crystal & symmetry & system & functional & result \\
\hline
HfTaN2 & P-6m2, hexagonal & under uniaxial strain of +1.5% in the [0001] direction & r²SCAN & density of electronic states g(E) within roughly 0.2 eV on either side of the Fermi level 0.303 states/eV per atom; Fermi velocity averaged over the Fermi surface 5.025 10⁵ m/s; elastic strain energy 3.976 meV per atom; σ (uniaxial, tension positive) 8.119 GPa \\
CoNi3GeSi3 & Pm, monoclinic & +3% equibiaxial strain in (010) & LDA & density of electronic states g(E) within roughly 0.2 eV on either side of the Fermi level 0.300 states/eV per atom; elastic strain energy 6.591 meV per atom; avg. in-plane stress (+ = tension) 3.059 GPa \\